Crystal & Case & Method & Remark & Result \\
\hline
amorphous InGaZnO$_4$ & Zn atom (bonded to 4 O; 3.71 Å from the defect) at an O vacancy (charge 0; the missing O was bonded to 3 In and 1 Zn; nearest metals In at 1.5 Å, In at 2.0 Å, In at 2.4 Å, Zn at 2.5 Å and Zn at 3.1 Å) & r2SCAN & not checked against measurements; a learned potential made the glass; with the core hole its sign may differ & initial-state Zn 1s core-level shift (CLS) from the mean Zn binding energy in the defect-free film -0.41 eV; initial-state Zn 1s core-level shift (CLS) from the same atom's binding energy in the pristine structure 0.10 eV \\
amorphous HfO$_2$ surface bearing 6.7 OH groups per nm² & tetrakis(dimethylamido)hafnium adsorbed on a full inhibitor layer of ethanol (bound by EtOH + OH* → C2H5O* + H2O; 5.9 per nm²), supercell area of 1.19 nm² & r²SCAN+rVV10 & not checked against measurements; one patch of a glass that a learned potential made & molecular ΔE$_{ads}$ (negative for binding) -0.84 eV \\
gas-phase reaction Ru(dmpd)2 + NH3 → Ru(dmpd)(NH2) + Hdmpd & dmpd: 2,4-dimethylpentadienyl & r²SCAN-D4//PBE0-D3(BJ) & not checked against measurements; the saddle lies below the separated products; the barrier from the reactants' complex may be much higher & ΔH‡ (298 K), one step, relative to separated reactants 43.8 kJ/mol \\
surface reaction SiClI$_3$_ads → SiClI$_2$_ads + I_ads on NiSi(111), Ni/Si termination & - & r²SCAN+rVV10//rev-vdW-DF2 & the same calculation in rev-vdW-DF2 missed its lab check; the saddle is mainly another motion than the bond's breaking & forward activation barrier from the adsorbed reactant 0.19 eV; apparent activation barrier, referenced to the gas-phase reactant -0.63 eV \\
uncharged 180° domain wall in a CuInP2S6-type monolayer of CuInP2Se6 & at +4% biaxial strain, started between two rows of mobile ions, two walls per 2 cells & r²SCAN+rVV10 & not checked against measurements; the wall may be at a saddle, and functionals differ widely & DW energy E$_{DW}$ (negative if the striped state is preferred) -9.58 meV/Å; polar displacement ratio u$_{max}$/u$_0$ (peak between walls over uniform layer) 1.03 \\
vacancy-compensated Yb-doped HfO$_2$ (monoclinic, P21/c) with 18.8% Yb on cation sites and 4.69% vacancies on O sites & zero external stress, random alloy modelled by one Hf$_{26}$Yb$_6$O$_{61}$ SQS & r2SCAN & not checked against measurements & one third of the trace of the optical dielectric tensor 4.35 \\
dried amorphous SiO$_2$ substrate with exposed, strained silicon sites and 1.4 × 10¹⁴ free OH groups per cm² & C atom (bonded to 3 H and C) of intact adsorbed acetic acid, surface coverage 0.69 nm⁻² & PBEsol ΔSCF on r²SCAN+rVV10 geometries & its lab check passed, but had no case like this; one small patch, and a learned potential made the glass; the surface is metastable, as it has a lower form; at best metastable, as a reacted form is lower & C 1s BE (vs. E$_{vac}$ of the adsorbate-free surface, one-point calibration to experiment) 292.31 eV \\
the reaction Ru(C2H5)Cp(CO)2* + H* → Ru(C2H5)(CO)2* + CpH* on Ru(0001) & - & harmonic transition-state theory on r²SCAN+rVV10//rev-vdW-DF2 & the same calculation in rev-vdW-DF2 missed its lab check on barriers; only an estimate, as no saddle converged & log10 k$_{fwd}$ (s⁻¹ per site, unit coverages) at 200 °C 4.7; log10 k$_{fwd}$ (s⁻¹ per site, unit coverages) at 300 °C 6.4; log10 k$_{fwd}$ (s⁻¹ per site, unit coverages) at 400 °C 7.7; log10 of the reverse rate coefficient in s⁻¹ per surface site at 300 °C, for unit coverages of the reacting species 0.4 \\